r2SCAN molecular dynamics gives one impact of a neutral 25 eV Ar atom on Si(100)-(2×1) with Br-saturated dimers (1 Br on each dimer Si) (incident along the normal, on a line that passes 0.53 Å from Si 2.5 Å below the top and 1.39 Å from Si 3.8 Å below the top, slab at 0 K, depths below the host's highest atom, negative above it) (remark: one trajectory, not a mean) a kinetic energy (KE) of the substrate atoms at a simulation time of 464.7 fs of 7.39 eV and a kinetic energy (KE) of the substrate atoms at a simulation time of 506.7 fs of 6.37 eV.

r2SCAN molecular dynamics gives one impact of a neutral 15 eV He atom on bare W(100) surface (normal incidence, impact parameters 1.27 Å to top-layer W and 1.01 Å to W at depth 1.5 Å, slab at 0 K, depth measured from the topmost host atom, positive inward) (remark: one trajectory, not a mean) a kinetic energy (KE) of the substrate atoms at a simulation time of 17.3 fs of 0.37 eV, a kinetic energy (KE) of the substrate atoms at a simulation time of 23.8 fs of 1.10 eV, a kinetic energy (KE) of the substrate atoms at a simulation time of 29.1 fs of 1.05 eV, a kinetic energy (KE) of the substrate atoms at a simulation time of 31.6 fs of 0.99 eV, a kinetic energy (KE) of the substrate atoms at a simulation time of 36.7 fs of 0.84 eV and a kinetic energy (KE) of the substrate atoms at a simulation time of 81.7 fs of 0.35 eV.

r2SCAN molecular dynamics predicts that one impact of a neutral 14.3 eV Xe atom on bare Pt(111) surface (incidence angle 45° from the surface normal, impact parameters 0.92 and 1.05 Å to two top-layer Pt atoms, slab at 0 K, depth measured from the topmost host atom, positive inward) (remark: one trajectory, not a mean) has a kinetic energy (KE) of the substrate atoms at a simulation time of 87.2 fs of 1.85 eV, a kinetic energy (KE) of the substrate atoms at a simulation time of 94.9 fs of 4.74 eV, a kinetic energy (KE) of the substrate atoms at a simulation time of 139.2 fs of 3.77 eV, a kinetic energy (KE) of the substrate atoms at a simulation time of 180.9 fs of 2.88 eV, a kinetic energy (KE) of the substrate atoms at a simulation time of 201.6 fs of 3.39 eV and a kinetic energy (KE) of the substrate atoms at a simulation time of 243.4 fs of 2.68 eV.

r2SCAN molecular dynamics predicts that one impact of a neutral 50 eV Ar atom on adsorbate-free monoclinic HfO2(-111) (θ = 0° from the surface normal, impact parameter b = 0.80 Å (O, depth 1.2 Å) and 1.59 Å (Hf, depth 1.2 Å), T_slab = 0 K, depth = 0 at the topmost host atom, negative above) (remark: one trajectory, not a mean) has a kinetic energy (KE) of the substrate atoms at a simulation time of 0.8 fs of 0.00 eV, a kinetic energy (KE) of the substrate atoms at a simulation time of 5 fs of 0.00 eV, a kinetic energy (KE) of the substrate atoms at a simulation time of 9.2 fs of 0.00 eV, a kinetic energy (KE) of the substrate atoms at a simulation time of 13.4 fs of 0.01 eV, a kinetic energy (KE) of the substrate atoms at a simulation time of 17.7 fs of 0.51 eV and a kinetic energy (KE) of the substrate atoms at a simulation time of 22.7 fs of 6.55 eV.